Calculated properties

Q: What does DFT (PBE) give for BaBeNH in Pmc21?
A: The density is 4.15 g/cm^3, the energy above the convex hull of competing phases is 125 meV atom⁻¹, the atomisation energy per atom is 3.96 eV per atom and the DOS at EF is 0.03 per eV per atom.

Task: estimate the r²SCAN+rVV10 result for Ca2ZnBi2 in Pmc21.
Answer: density 6.49 g/cm^3, energy above the convex hull of competing phases 23 meV atom⁻¹, atomisation energy per atom 3.01 eV per atom and DOS at EF 0.04 per eV per atom

Task: estimate the r2SCAN meta-GGA result for orthorhombic EuTiO₃ in Imma.
Answer: density 6.98 g/cm^3, energy above the convex hull of competing phases -56 meV atom⁻¹, atomisation energy per atom 6.54 eV per atom and DOS at EF 0.27 per eV per atom
In the lab, EuTiO3 (perovskite type, Pm-3m) shows a density of 6.952 g/cm³ (X-ray cell volume).

Q: What does DFT (PBE) give for tetragonal NaBaNbO₄ in I4̄?
A: The density is 4.11 g/cm^3, the energy above the convex hull of competing phases is 71 meV atom⁻¹ and the atomisation energy per atom is 5.79 eV per atom.

Task: estimate the r2SCAN meta-GGA result for trigonal Eu₃(PO₄)₂ in P3̄m1.
Answer: density 6.07 g/cm^3 and atomisation energy per atom 5.80 eV per atom

Task: estimate the r2SCAN meta-GGA result for trigonal NaCu₆As₃ in P3̄1m.
Answer: density 5.92 g/cm^3, energy above the convex hull of competing phases 39 meV atom⁻¹, atomisation energy per atom 3.40 eV per atom and DOS at EF 0.33 per eV per atom

Task: estimate the r2SCAN meta-GGA result for triclinic Cs₂Pt₃Te₂O₁₂ in P1̄.
Answer: density 6.03 g/cm^3 and atomisation energy per atom 4.06 eV per atom

Q: What does r²SCAN+rVV10 give for Rb2PbCl6 in Fm-3m?
A: The density is 3.77 g/cm^3, the energy above the convex hull of competing phases is -48 meV atom⁻¹ and the atomisation energy per atom is 3.04 eV per atom.

Task: estimate the r2SCAN meta-GGA result for tetragonal TlInTe₂.
Answer: density 6.99 g/cm^3, energy above the convex hull of competing phases -76 meV atom⁻¹ and atomisation energy per atom 2.75 eV per atom

Q: What does r2SCAN meta-GGA give for AgBi2 in I4/mcm?
A: The density is 10.95 g/cm^3, the energy above the convex hull of competing phases is 170 meV atom⁻¹, the atomisation energy per atom is 2.31 eV per atom and the DOS at EF is 0.39 per eV per atom.

Q: What does r2SCAN meta-GGA give for monoclinic GdSc₂B₆ in C2/m?
A: The density is 5.28 g/cm^3, the atomisation energy per atom is 6.20 eV per atom and the DOS at EF is 0.30 per eV per atom.

Task: estimate the r2SCAN meta-GGA result for tetragonal Ca₂Ag₂In in P4/mbm.
Answer: density 5.44 g/cm^3, energy above the convex hull of competing phases 26 meV atom⁻¹, atomisation energy per atom 2.84 eV per atom and DOS at EF 0.51 per eV per atom

Q: What does r2SCAN meta-GGA give for TlAgTe2 in P-4m2?
A: The density is 6.68 g/cm^3, the energy above the convex hull of competing phases is 35 meV atom⁻¹, the atomisation energy per atom is 2.53 eV per atom and the DOS at EF is 0.081 per eV per atom.

Q: What does r²SCAN+U+rVV10 give for WCl5 in C2/c?
A: The density is 4.03 g/cm^3 and the energy above the convex hull of competing phases is 50 meV atom⁻¹.
Experiment gives WCl5 (C2/m) a density of 3.875 g/cm³.

Q: What does r2SCAN meta-GGA give for trigonal YbHfRe₄ in P3̄m1?
A: The density is 17.29 g/cm^3, the energy above the convex hull of competing phases is -2 meV atom⁻¹, the atomisation energy per atom is 6.71 eV per atom and the DOS at EF is 0.82 per eV per atom.

Q: What does DFT (PBEsol) give for Pa3RuPt2P3 in P-6m2?
A: The density is 13.01 g/cm^3 and the DOS at EF is 0.62 per eV per atom.